First-principles data

According to MACE-MPA-0 (machine-learned potential), Ca1 La1 Ni2 O6 [Fm$\bar{3}$m] has a v$_{L}$ (polycrystal) of 6.268 km/s, a transverse acoustic velocity v$_{T}$ in polycrystalline form of 3.486 km/s and a Debye temperature from elastic constants of 514.8 K.